{"compound": "a-SiO2 with a surface OH coverage of 4.1 per nm²", "system": "reaction O-H* + WCl5 → O-WCl4* + HCl, 1.45 nm² of surface per supercell", "method": "HSE06-D3(BJ)//r²SCAN+rVV10 with a ωB97M-V cluster correction", "remark": "r2SCAN+rVV10 missed its lab check on barriers; a lower path may exist; one patch of a glass that a learned potential made; the saddle may be that of another motion; the slab has a lower form", "ETS − E(separated reactants) [eV]": -0.67}
{"compound": "bare Ru(0001)", "system": "reaction [CH3O3S]* + HfCl4 → Cl* + [CH3O3S]HfCl3* at a full inhibitor layer of methanesulfonic acid (bound by MeSO3H → CH3SO3* + ½ H2; 5.7 per nm²), less one molecule per cell,, 1.57 nm² cell", "method": "r²SCAN+rVV10", "remark": "not checked against measurements; the top may be a constrained point on the way into the layer", "ETS − E(separated reactants) [eV]": -0.50}
{"compound": "a-Si3N4 with 4.3 NH2/nm² and 4.3 NH/nm²", "system": "reaction [C2H2N3]* + Mo(CO)6 → [C2H2N3]Mo(CO)5* + CO at a full inhibitor layer of 1,2,4-triazole (bound by triazole + NH2* → C2H2N3* + NH3; 3.4 per nm²), 1.16 nm² of surface per supercell", "method": "r²SCAN+rVV10", "remark": "not checked against measurements; its edge-sharing tetrahedra may be unusually reactive; one patch of a glass that a learned potential made; the slab has a lower form", "ETS − E(separated reactants) [eV]": 0.64, "transition-state energy relative to the adsorbed state [eV]": 1.30, "ΔE_rxn (separated reactants → adsorbed products) [eV]": -0.03, "reaction energy including product desorption, relative to the separated reactants [eV]": 0.15}